Simulation summary

crystal, symmetry, theory, result
Hf1 In1 Mg1, "P6_3/mmc, hexagonal", r2SCAN, mean Bader basin volume (Mg) 6.2 Å³; mean Bader basin volume (Hf) 22.2 Å³; mean Bader basin volume (In) 34.7 Å³
Ga8 Mg1 Pt6, "R-3, rhombohedral", r2SCAN, mean Bader basin volume (Mg) 5.3 Å³; mean Bader basin volume (Pt) 22.5 Å³; mean Bader basin volume (Ga) 13.4 Å³
Mg2ZrSn, P4/mmm, r2SCAN, mean Bader basin volume (Mg) 7.9 Å³; mean Bader basin volume (Zr) 29.2 Å³; mean Bader basin volume (Sn) 39.9 Å³
In1 Pd6 Pt5, "Cmmm, orthorhombic", r2SCAN, mean Bader basin volume (Pd) 14.5 Å³; mean Bader basin volume (Pt) 16.8 Å³; mean Bader basin volume (In) 13.3 Å³
C10H8FNO4, "P-1, triclinic", r2SCAN+rVV10, mean Bader basin volume (C) 9.1 Å³; mean Bader basin volume (H) 5.8 Å³; mean Bader basin volume (O) 14.9 Å³; mean Bader basin volume (N) 6.9 Å³; mean Bader basin volume (F) 15.4 Å³
In1 Sb3 Te4 Y8, "R-3m, rhombohedral", r2SCAN+rVV10, mean Bader basin volume (Y) 17.2 Å³; mean Bader basin volume (In) 41.0 Å³; mean Bader basin volume (Sb) 41.9 Å³; mean Bader basin volume (Te) 41.9 Å³
As1 Ba1 Mg1 P1 Sr1, "Cmc2_1, orthorhombic", r2SCAN+rVV10, mean Bader basin volume (Ba) 28.8 Å³; mean Bader basin volume (Sr) 21.4 Å³; mean Bader basin volume (Mg) 7.3 Å³; mean Bader basin volume (As) 48.8 Å³; mean Bader basin volume (P) 39.8 Å³
Pd5 Sc4 Ti1, "P4/mmm, tetragonal", r2SCAN, mean Bader basin volume (Sc) 10.9 Å³; mean Bader basin volume (Ti) 10.8 Å³; mean Bader basin volume (Pd) 24.1 Å³
Ba1 Bi1 F7 Zn1, "P2_1/c, monoclinic", r2SCAN, mean Bader basin volume (Ba) 24.2 Å³; mean Bader basin volume (Bi) 16.4 Å³; mean Bader basin volume (Zn) 8.7 Å³; mean Bader basin volume (F) 14.1 Å³
La1 Si1 Y1, "I4/mmm, tetragonal", r2SCAN, mean Bader basin volume (La) 27.5 Å³; mean Bader basin volume (Y) 21.0 Å³; mean Bader basin volume (Si) 36.5 Å³
La2RhSn3, Cm, r2SCAN, mean Bader basin volume (La) 24.3 Å³; mean Bader basin volume (Rh) 24.8 Å³; mean Bader basin volume (Sn) 28.6 Å³
Al1 Pd2 Sc1 Sr1, "I-4m2, tetragonal", r2SCAN, mean Bader basin volume (Sr) 19.5 Å³; mean Bader basin volume (Sc) 12.2 Å³; mean Bader basin volume (Pd) 31.6 Å³; mean Bader basin volume (Al) 13.9 Å³
As6 Rh7 Y4, "Im-3m, cubic", r2SCAN, mean Bader basin volume (Y) 13.8 Å³; mean Bader basin volume (Rh) 17.7 Å³; mean Bader basin volume (As) 18.9 Å³
Fe1 Te3 Ti1, "P2_1/m, monoclinic", r2SCAN+rVV10, mean Bader basin volume (Fe) 13.8 Å³; mean Bader basin volume (Ti) 11.2 Å³; mean Bader basin volume (Te) 36.8 Å³
Au1 Ru1 Y2, "Fm-3m, cubic", r2SCAN, mean Bader basin volume (Y) 14.9 Å³; mean Bader basin volume (Ru) 27.4 Å³; mean Bader basin volume (Au) 27.6 Å³
WMo3Te2Se2S4, P3m1, r2SCAN+rVV10, mean Bader basin volume (W) 13.4 Å³; mean Bader basin volume (Mo) 13.9 Å³; mean Bader basin volume (Te) 26.9 Å³; mean Bader basin volume (Se) 23.8 Å³; mean Bader basin volume (S) 22.1 Å³
Cu1 F11 Rh2, "Iba2, orthorhombic", r2SCAN+U+rVV10, mean Bader basin volume (Cu) 10.1 Å³; mean Bader basin volume (Rh) 10.2 Å³; mean Bader basin volume (F) 14.2 Å³
In4 Pt1 Ru1 Sr2, "Amm2, orthorhombic", r2SCAN, mean Bader basin volume (Sr) 19.7 Å³; mean Bader basin volume (Ru) 25.0 Å³; mean Bader basin volume (Pt) 28.0 Å³; mean Bader basin volume (In) 26.0 Å³
Na4SnO3, Cc, r2SCAN, mean Bader basin volume (Na) 9.7 Å³; mean Bader basin volume (Sn) 33.3 Å³; mean Bader basin volume (O) 20.1 Å³
Li2C2N8·2H2O, P-1, r2SCAN+rVV10, mean Bader basin volume (Li) 3.2 Å³; mean Bader basin volume (C) 6.1 Å³; mean Bader basin volume (O) 19.9 Å³; mean Bader basin volume (N) 13.3 Å³; mean Bader basin volume (H) 1.8 Å³
Cr2 Ru5 V1, "Fmm2, orthorhombic", r2SCAN, mean Bader basin volume (V) 9.4 Å³; mean Bader basin volume (Cr) 10.0 Å³; mean Bader basin volume (Ru) 15.4 Å³
Au3 Ir2 Zr3, "P-62m, hexagonal", r2SCAN, mean Bader basin volume (Zr) 12.9 Å³; mean Bader basin volume (Ir) 21.7 Å³; mean Bader basin volume (Au) 22.4 Å³
B1 P1 Se4, "I222, orthorhombic", r2SCAN+rVV10, mean Bader basin volume (B) 6.7 Å³; mean Bader basin volume (P) 15.0 Å³; mean Bader basin volume (Se) 32.1 Å³
Fe1 Li3 Ni3 O8, "P-1, triclinic", r2SCAN+U, mean Bader basin volume (Li) 2.9 Å³; mean Bader basin volume (Ni) 7.2 Å³; mean Bader basin volume (Fe) 7.4 Å³; mean Bader basin volume (O) 12.3 Å³